Calculated properties

When orthorhombic Ir5Co intermetallic (Cmmm) is calculated with DFT-PBEsol, the lattice constant a is 3.784 Å, the lattice constant b is 11.34 Å, the lattice constant c is 3.771 Å, the density is 20.94 g/cm³ and the mean distance to the nearest neighbour is 2.651 Å.

We ran DFT (r2SCAN) on AgNi2AsO6 (R3) (spins ferromagnetic) and found that its lattice constant a is 4.969 Å, its lattice constant c is 14.40 Å, its density is 6.409 g/cm³ and its mean distance to the nearest neighbour is 1.899 Å.

We ran DFT (r2SCAN) on cubic CrRu3 intermetallic (Pm-3m) and found that its lattice constant a is 3.745 Å, its density is 11.23 g/cm³, its mean distance to the nearest neighbour is 2.648 Å, its shortest distance from Ru to its first shell of neighbours is 2.648 Å and its longest distance from Ru to its first shell of neighbours is 2.648 Å.

When cubic TaNbW2 intermetallic (Fm-3m) is calculated with DFT (r2SCAN), the lattice constant a is 6.460 Å, the density is 15.81 g/cm³ and the mean distance to the nearest neighbour is 2.797 Å.